DFT results

- BiMnB2O6 [P-1], T = 600 K: r2SCAN+U ω at 50% κph accumulation 65 cm⁻¹, ω at 90% κph accumulation 378 cm⁻¹